DFT results

Within DFT-PBEsol, the point defect H_i (q = 0) in tetragonal Fe4PdPt3 in P4/mmm, #123 (32 atoms per supercell) is found to have a N(E) within ~0.4 eV of E_F of 0.736 states/eV per atom, a DOS spin polarization near E_F of -35.13 %, a total magnetic moment per cell of 51.49 μ_B and a max. atomic spin moment m_s of 2.919 μ_B.

Within DFT (r2SCAN), the (010) surface of MnBiSe2Br in Pnma (8.0 Å film) (remark: not the ground state) is found to have a surface formation energy of 0.34 J/m^2.